Relaxed structures from a DFT study of Ni on Ga's site at the As core of the 30° Shockley partial in GaAs (F-43m)

They can include metastable forms and reference structures, such as a clean host or a free molecule. Learned potentials proposed many of the starting structures, and made any amorphous part.

The defect in the dipole's cell (As288Ga287Ni, charge -2, net moment 1 μB), relaxed in r2SCAN:
576
Lattice="21.4436 -19.6645 0.9696 20.3312 19.6645 -0.8532 0 0 16.0337" pbc="T T T"
As 12.492 9.4 -0.37
Ga 28.722 10.237 -0.283
As 17.178 6.114 -0.196
As 24.146 6.123 -0.155
Ga 19.496 6.929 -0.158
Ga 26.452 6.941 -0.205
As 19.482 9.386 -0.168
As 26.426 9.392 -0.207
Ga 14.824 10.209 -0.241
Ga 21.798 10.204 -0.159
As 14.855 12.673 -0.21
Ga 24.208 3.67 -0.102
As 21.806 12.66 -0.121
Ga 17.186 13.485 -0.134
Ga 24.118 13.482 -0.146
As 24.146 15.934 -0.068
Ga 15.12 0.356 0.036
As 17.253 15.942 -0.046
Ga 19.586 16.777 -0.017
Ga 26.859 -2.857 0.233
Ga 13.009 -2.884 0.323
As 31.643 -3.583 0.392
Ga 10.729 -6.267 0.475
Ga 31.624 -6.067 0.49
As 10.766 -3.869 0.486
As 8.395 -6.998 0.603
Ga 6.113 -2.89 0.729
Ga 34 -2.806 0.86
As 6.14 -0.425 0.883
Ga 3.91 0.437 0.978
As 41.226 -0.424 1.103
Ga 38.938 0.411 1.162
As 4.221 2.883 1.206
As 34.162 -0.363 1.279
Ga 6.592 3.679 1.258
As 6.64 6.14 1.367
Ga 34.487 3.751 1.506
As 34.525 6.193 1.537
Ga 8.992 6.917 1.536
As 11.414 2.773 1.642
Ga 11.328 10.248 1.607
As 32.188 2.998 1.674
As 13.679 6.112 1.702
Ga 29.905 7.003 1.673
As 29.89 9.44 1.697
As 9.567 -0.621 1.792
Ga 13.719 3.643 1.762
Ga 27.674 3.682 1.848
As 27.619 6.137 1.79
Ga 16.001 6.931 1.792
Ga 22.981 6.933 1.85
As 15.996 9.393 1.777
As 22.957 9.387 1.842
Ga 18.319 10.207 1.834
Ga 25.267 10.204 1.806
As 25.264 12.654 1.84
As 18.414 2.848 1.893
As 25.377 2.857 1.906
Ga 20.724 3.663 1.91
As 20.67 6.117 1.854
As 18.339 12.665 1.873
Ga 20.66 13.486 1.894
As 23.217 -0.421 2.042
As 30.042 -0.405 1.952
Ga 11.786 0.342 2.019
Ga 25.515 0.404 2.005
As 20.713 15.942 1.98
Ga 23.032 16.775 1.963
As 16.258 -0.425 2.095
Ga 18.55 0.397 2.059
As 18.73 -16.789 2.209
Ga 21.044 -15.96 2.176
As 21.043 -3.687 2.187
Ga 16.404 -2.871 2.223
Ga 23.353 -2.872 2.188
As 21.109 -13.504 2.251
Ga 16.499 -12.667 2.313
Ga 23.432 -12.688 2.259
As 16.503 -10.219 2.337
As 23.452 -10.23 2.288
Ga 18.812 -9.405 2.291
Ga 25.779 -9.417 2.329
As 18.79 -6.955 2.274
As 25.769 -6.958 2.303
Ga 21.101 -6.138 2.256
As 14.124 -3.726 2.327
As 28.052 -3.677 2.281
Ga 30.372 -2.819 2.317
Ga 14.161 -6.163 2.364
Ga 28.094 -6.134 2.374
Ga 9.565 -2.989 2.421
Ga 32.169 0.658 2.376
As 30.45 -10.263 2.476
Ga 11.875 -9.428 2.47
As 11.86 -6.991 2.499
As 32.793 -6.936 2.53
Ga 7.237 -6.192 2.623
As 7.258 -3.755 2.682
Ga 35.135 -6.152 2.753
As 35.191 -3.692 2.842
Ga 7.514 0.4 2.769
Ga 37.548 -2.89 2.937
As 2.829 -0.425 2.986
Ga 0.549 0.418 3.043
As 37.79 -0.436 3.148
Ga 35.508 0.368 3.245
As 7.795 2.824 3.26
As 35.615 2.858 3.461
Ga 10.184 3.562 3.574
As 10.164 6.058 3.579
Ga 33.377 6.995 3.563
As 12.493 9.398 3.64
Ga 31.081 3.851 3.689
As 31.048 6.265 3.681
Ga 12.49 6.917 3.682
Ga 28.736 10.231 3.723
As 14.915 2.841 3.824
As 28.838 2.864 3.84
As 17.181 6.117 3.815
Ga 26.459 6.951 3.8
As 19.486 9.389 3.84
As 26.431 9.401 3.8
Ga 14.823 10.214 3.769
As 14.846 12.68 3.802
As 21.909 2.852 3.925
Ga 17.236 3.658 3.881
Ga 24.21 3.67 3.904
As 24.154 6.125 3.851
Ga 19.5 6.932 3.852
Ga 21.803 10.208 3.85
As 21.817 12.666 3.886
Ga 17.178 13.486 3.88
Ga 24.133 13.489 3.862
As 24.186 15.947 3.937
Ga 22.052 0.4 4.036
Ga 28.911 0.383 3.976
As 17.235 15.943 3.975
Ga 19.565 16.773 3.998
As 19.761 -0.421 4.054
As 26.627 -0.42 4.052
Ga 15.048 0.392 4.077
As 22.184 -16.784 4.175
Ga 17.578 -15.963 4.232
Ga 24.517 -15.957 4.184
As 17.582 -3.695 4.22
As 24.532 -3.692 4.216
Ga 19.878 -2.871 4.184
Ga 26.847 -2.864 4.249
As 12.73 -0.445 4.186
As 17.64 -13.505 4.3
As 24.587 -13.5 4.268
Ga 19.952 -12.685 4.264
Ga 26.924 -12.689 4.328
As 19.967 -10.229 4.292
As 26.953 -10.225 4.348
Ga 22.284 -9.413 4.288
As 22.268 -6.958 4.269
Ga 17.633 -6.143 4.282
Ga 24.587 -6.146 4.292
Ga 12.949 -2.886 4.31
As 13.049 -10.236 4.441
Ga 15.352 -9.414 4.358
As 15.333 -6.973 4.351
As 29.299 -6.933 4.404
As 31.66 -3.582 4.396
Ga 29.289 -9.41 4.452
Ga 10.678 -6.133 4.497
Ga 31.63 -6.067 4.495
As 10.641 -3.663 4.514
As 8.387 -6.99 4.612
Ga 6.179 -2.899 4.73
As 6.413 -0.436 4.836
Ga 34.04 -2.844 4.852
Ga 4.094 0.413 4.948
Ga 32.255 0.653 4.858
As 41.151 -0.426 5.136
Ga 38.865 0.414 5.206
As 4.252 2.873 5.203
As 34.378 -0.43 5.275
Ga 6.608 3.671 5.26
As 6.649 6.136 5.364
Ga 34.508 3.757 5.486
As 34.533 6.197 5.547
Ga 8.995 6.919 5.546
As 32.225 2.978 5.638
Ga 11.329 10.251 5.616
As 11.382 2.777 5.702
As 13.672 6.104 5.722
Ga 29.9 7.011 5.712
As 29.89 9.446 5.719
Ga 13.72 3.634 5.8
Ga 27.665 3.687 5.826
As 27.614 6.142 5.799
Ga 16.001 6.926 5.805
As 15.994 9.39 5.784
Ga 18.32 10.204 5.842
Ga 25.269 10.201 5.816
As 30.242 -0.348 5.945
As 18.432 2.853 5.906
As 25.37 2.857 5.915
Ga 20.739 3.666 5.92
As 20.676 6.121 5.863
Ga 22.987 6.934 5.855
As 22.959 9.387 5.85
As 25.261 12.65 5.855
As 18.343 12.662 5.878
Ga 20.664 13.485 5.899
Ga 18.59 0.402 6.034
Ga 25.48 0.403 6.042
As 20.721 15.942 5.978
Ga 23.04 16.781 5.959
As 16.304 -0.425 6.052
As 23.193 -0.423 6.068
As 18.715 -16.787 6.223
Ga 21.033 -15.957 6.189
As 21.044 -3.689 6.203
Ga 16.413 -2.875 6.211
Ga 23.351 -2.873 6.201
As 21.103 -13.501 6.262
Ga 16.505 -12.667 6.321
Ga 23.426 -12.679 6.27
As 23.452 -10.222 6.296
Ga 18.815 -9.406 6.303
Ga 25.78 -9.408 6.34
As 18.791 -6.956 6.289
As 25.777 -6.948 6.311
Ga 21.101 -6.141 6.268
As 14.123 -3.712 6.297
As 28.075 -3.656 6.284
Ga 30.401 -2.782 6.315
Ga 11.642 0.374 6.266
As 16.506 -10.22 6.354
Ga 11.878 -9.436 6.448
As 11.868 -6.999 6.448
Ga 14.166 -6.159 6.354
Ga 28.105 -6.119 6.378
As 30.452 -10.263 6.482
As 32.79 -6.934 6.541
Ga 7.234 -6.206 6.642
Ga 9.537 -3.002 6.641
As 7.233 -3.768 6.727
Ga 35.13 -6.149 6.773
As 35.175 -3.688 6.877
As 2.873 -0.417 6.925
Ga 37.527 -2.879 6.959
Ga 0.585 0.419 6.998
Ga 7.361 0.43 6.963
As 37.704 -0.418 7.205
As 9.53 -0.611 7.275
Ga 35.41 0.446 7.335
As 7.765 2.854 7.29
As 35.598 2.904 7.482
Ga 10.168 3.589 7.639
As 10.154 6.077 7.595
Ga 33.371 7.002 7.571
As 12.493 9.404 7.648
Ga 31.082 3.734 7.676
As 31.068 6.186 7.68
Ga 12.488 6.925 7.7
Ga 28.725 10.234 7.736
As 14.943 2.846 7.842
As 28.81 2.889 7.838
As 17.19 6.128 7.826
Ga 26.454 6.941 7.812
As 26.427 9.392 7.811
Ga 14.827 10.211 7.778
As 14.855 12.675 7.808
Ga 28.997 0.444 7.91
As 21.909 2.851 7.939
Ga 17.251 3.673 7.891
Ga 24.211 3.671 7.915
As 24.148 6.124 7.863
Ga 19.508 6.938 7.861
As 19.487 9.393 7.85
Ga 21.803 10.208 7.859
As 21.809 12.663 7.897
Ga 17.187 13.486 7.884
Ga 24.12 13.482 7.873
As 24.146 15.935 7.949
As 26.698 -0.407 8.029
As 17.253 15.943 7.971
Ga 19.586 16.777 8.001
As 19.73 -0.417 8.074
Ga 15.215 0.403 8.063
Ga 22.025 0.398 8.055
As 22.193 -16.784 8.173
Ga 17.579 -15.959 8.249
Ga 24.527 -15.959 8.183
As 17.566 -3.689 8.229
As 24.542 -3.684 8.223
Ga 19.866 -2.868 8.192
Ga 26.86 -2.856 8.25
As 12.968 -0.451 8.168
As 17.64 -13.502 8.313
As 24.59 -13.501 8.267
Ga 19.952 -12.683 8.276
Ga 26.928 -12.698 8.332
As 19.972 -10.228 8.303
Ga 22.288 -9.41 8.299
As 22.275 -6.955 8.278
Ga 17.621 -6.139 8.291
Ga 24.594 -6.139 8.299
Ga 13 -2.909 8.319
As 26.953 -10.231 8.354
Ga 15.339 -9.406 8.365
As 15.315 -6.958 8.361
As 29.294 -6.932 8.411
As 31.643 -3.583 8.408
As 13.028 -10.215 8.454
Ga 29.286 -9.408 8.457
Ga 10.738 -6.29 8.5
Ga 31.624 -6.066 8.506
As 10.765 -3.885 8.515
As 8.398 -7 8.622
Ga 6.114 -2.895 8.752
Ga 34 -2.806 8.876
As 6.155 -0.424 8.898
Ga 3.916 0.44 8.993
As 41.224 -0.424 9.121
Ga 38.936 0.411 9.179
As 4.224 2.885 9.221
As 34.161 -0.363 9.297
Ga 6.594 3.679 9.293
As 6.64 6.143 9.382
Ga 34.487 3.752 9.524
As 34.526 6.193 9.556
Ga 8.987 6.936 9.563
Ga 11.329 10.254 9.627
As 11.416 2.801 9.708
As 32.187 2.999 9.692
As 13.683 6.124 9.73
Ga 29.907 7.006 9.692
As 29.893 9.445 9.718
As 9.616 -0.605 9.804
Ga 13.73 3.658 9.811
As 27.62 6.14 9.808
Ga 16.007 6.938 9.816
As 15.998 9.399 9.796
Ga 25.272 10.209 9.825
As 18.427 2.855 9.922
As 25.378 2.858 9.924
Ga 20.734 3.668 9.931
Ga 27.675 3.683 9.866
As 20.675 6.123 9.875
Ga 22.986 6.938 9.868
As 22.962 9.391 9.86
Ga 18.322 10.211 9.852
As 18.341 12.669 9.891
As 25.27 12.659 9.858
Ga 20.662 13.488 9.913
As 30.041 -0.405 9.969
Ga 25.516 0.405 10.022
As 20.716 15.944 9.997
Ga 23.035 16.777 9.984
As 16.29 -0.416 10.119
As 23.218 -0.419 10.061
Ga 18.575 0.404 10.076
As 18.73 -16.79 10.227
Ga 21.044 -15.96 10.194
As 21.044 -3.686 10.206
Ga 16.407 -2.865 10.23
Ga 23.354 -2.87 10.206
Ga 11.828 0.386 10.16
As 21.109 -13.504 10.269
Ga 16.499 -12.667 10.331
Ga 23.432 -12.687 10.278
As 23.453 -10.229 10.305
Ga 18.813 -9.404 10.309
Ga 25.779 -9.416 10.347
As 18.792 -6.954 10.292
As 25.769 -6.957 10.32
Ga 21.102 -6.138 10.273
As 14.115 -3.688 10.346
As 28.052 -3.676 10.298
Ga 30.372 -2.819 10.334
As 16.504 -10.219 10.355
Ga 14.158 -6.136 10.376
Ga 28.094 -6.133 10.39
Ga 32.168 0.658 10.394
As 30.447 -10.25 10.488
Ga 11.877 -9.422 10.492
As 11.864 -6.982 10.529
As 32.794 -6.932 10.546
Ga 9.578 -2.987 10.458
Ga 7.243 -6.186 10.644
As 7.266 -3.747 10.701
Ga 35.136 -6.15 10.77
Ga 7.52 0.42 10.787
As 35.191 -3.691 10.858
Ga 37.548 -2.89 10.955
As 2.839 -0.423 11.001
Ga 0.556 0.418 11.057
As 37.789 -0.436 11.166
Ga 35.507 0.369 11.262
As 7.815 2.839 11.274
As 35.615 2.858 11.478
As 10.157 6.085 11.587
Ga 33.378 6.999 11.581
Ga 10.21 3.595 11.68
Ga 31.081 3.852 11.707
As 31.049 6.267 11.699
Ga 12.485 6.927 11.71
As 12.494 9.406 11.658
Ga 28.74 10.244 11.742
As 17.182 6.121 11.836
Ga 26.462 6.956 11.818
As 26.435 9.408 11.818
Ga 14.823 10.218 11.789
As 14.848 12.683 11.82
As 14.914 2.841 11.854
As 21.911 2.853 11.946
As 28.838 2.865 11.857
Ga 17.226 3.662 11.903
Ga 24.212 3.672 11.923
As 24.157 6.128 11.87
Ga 19.5 6.935 11.871
As 19.488 9.392 11.858
Ga 21.804 10.212 11.868
As 21.82 12.668 11.904
Ga 17.179 13.488 11.898
Ga 24.136 13.494 11.881
Ga 28.91 0.384 11.994
As 17.237 15.944 11.992
As 24.193 15.95 11.955
Ga 19.567 16.774 12.015
As 19.763 -0.418 12.078
As 26.626 -0.42 12.071
Ga 15.023 0.381 12.079
Ga 22.053 0.401 12.056
As 22.185 -16.784 12.191
Ga 17.578 -15.963 12.249
Ga 24.519 -15.957 12.203
As 17.576 -3.689 12.235
As 24.531 -3.692 12.234
Ga 19.872 -2.869 12.199
As 17.64 -13.505 12.317
As 24.589 -13.5 12.285
Ga 19.952 -12.684 12.282
Ga 26.927 -12.691 12.349
As 19.967 -10.228 12.31
Ga 22.285 -9.412 12.306
As 22.267 -6.957 12.287
Ga 17.63 -6.136 12.297
Ga 24.587 -6.145 12.309
Ga 26.847 -2.865 12.267
Ga 12.951 -2.781 12.333
As 12.713 -0.347 12.337
As 26.954 -10.225 12.365
Ga 15.35 -9.403 12.371
As 15.328 -6.96 12.362
As 29.299 -6.93 12.42
As 31.66 -3.58 12.413
As 13.049 -10.233 12.461
Ga 29.289 -9.406 12.471
Ga 10.68 -6.091 12.521
Ga 31.63 -6.065 12.513
As 8.396 -6.974 12.633
As 10.657 -3.62 12.553
Ga 6.187 -2.89 12.757
Ga 34.041 -2.843 12.87
As 6.429 -0.432 12.855
Ga 32.254 0.653 12.876
Ga 4.11 0.414 12.963
As 41.155 -0.425 13.149
Ga 38.868 0.414 13.221
As 4.252 2.873 13.219
As 34.378 -0.429 13.292
Ga 6.611 3.66 13.28
As 6.654 6.131 13.379
Ga 34.509 3.757 13.502
As 34.534 6.197 13.563
Ga 8.999 6.928 13.564
Ga 11.328 10.254 13.634
As 11.324 2.605 13.677
As 32.226 2.978 13.655
As 13.656 6.074 13.734
Ga 29.901 7.015 13.729
As 29.89 9.45 13.736
Ga 13.605 3.579 13.796
Ga 27.665 3.688 13.844
As 27.615 6.143 13.816
Ga 15.979 6.913 13.82
As 15.99 9.381 13.801
Ga 25.27 10.209 13.833
As 18.425 2.85 13.923
As 25.371 2.857 13.933
Ga 20.731 3.665 13.938
As 20.675 6.12 13.88
Ga 22.986 6.936 13.873
As 22.961 9.39 13.867
Ga 18.315 10.2 13.859
As 18.342 12.66 13.895
As 25.268 12.659 13.872
Ga 20.663 13.485 13.915
As 30.242 -0.348 13.963
As 20.722 15.942 13.995
Ga 23.042 16.782 13.975
As 16.288 -0.422 14.069
As 23.19 -0.423 14.088
Ga 18.57 0.398 14.054
Ga 25.477 0.403 14.061
As 18.716 -16.787 14.239
Ga 21.035 -15.958 14.206
As 21.038 -3.687 14.22
Ga 16.394 -2.867 14.225
Ga 23.347 -2.873 14.218
As 21.104 -13.501 14.278
Ga 16.505 -12.663 14.337
Ga 23.428 -12.68 14.287
As 23.453 -10.223 14.313
Ga 18.813 -9.402 14.32
As 18.787 -6.952 14.306
As 25.777 -6.949 14.329
Ga 21.098 -6.138 14.285
As 14.108 -3.699 14.311
As 28.075 -3.657 14.302
Ga 30.401 -2.782 14.333
Ni 11.584 0.336 14.281
As 16.504 -10.215 14.367
Ga 25.782 -9.409 14.357
Ga 14.161 -6.138 14.365
Ga 28.106 -6.12 14.397
As 30.45 -10.256 14.499
Ga 11.876 -9.424 14.464
As 11.866 -6.988 14.463
As 32.79 -6.931 14.558
Ga 7.24 -6.177 14.66
As 7.263 -3.74 14.748
Ga 9.552 -2.874 14.674
Ga 35.13 -6.148 14.79
As 35.176 -3.687 14.894
As 2.876 -0.416 14.937
Ga 37.528 -2.878 14.976
Ga 0.589 0.418 15.012
Ga 7.407 0.393 15
As 37.706 -0.418 15.221
As 9.633 -0.481 15.264
As 7.753 2.84 15.306
Ga 35.412 0.446 15.352
As 35.599 2.904 15.498
Ga 10.171 3.559 15.563
As 10.152 6.062 15.603
Ga 33.37 7.003 15.586
Ga 31.083 3.734 15.692
As 31.068 6.186 15.696
Ga 12.478 6.918 15.702
As 14.906 2.813 15.829
Ga 28.997 0.443 15.927
As 28.811 2.888 15.855
Ga 17.21 3.653 15.897
As 26.698 -0.408 16.046
As 21.905 2.849 15.955
As 12.88 -0.489 16.053
As 19.718 -0.418 16.093
Ga 22.016 0.396 16.075
As 22.194 -16.785 16.19
Ga 24.528 -15.961 16.199
As 17.556 -3.685 16.244
As 24.541 -3.684 16.239
Ga 19.857 -2.868 16.21
Ga 17.579 -15.958 16.265
As 17.64 -13.501 16.328
As 24.593 -13.503 16.284
Ga 19.952 -12.682 16.292
Ga 26.933 -12.702 16.345
As 19.971 -10.227 16.318
Ga 22.288 -9.41 16.315
As 22.273 -6.955 16.294
Ga 17.616 -6.134 16.308
Ga 24.593 -6.14 16.316
As 26.955 -10.233 16.371
Ga 15.338 -9.404 16.379
As 15.311 -6.957 16.371
As 29.295 -6.935 16.431
As 13.027 -10.214 16.467
Ga 29.288 -9.411 16.478
